Q: What does r²SCAN+rVV10//rev-vdW-DF2 give for HCOOH* → HCOO* + H* on Cp-precovered Ru(0001) (1.3 Cp/nm²) (periodic surface cell of 1.59 square nanometres) (remark: the same calculation in rev-vdW-DF2 missed its lab check on clean surfaces' barriers; the clean surface's cell may differ in width)?
A: The transition-state destabilisation relative to the clean surface, both energies referenced to the gas (positive = less stable) is -0.12 eV.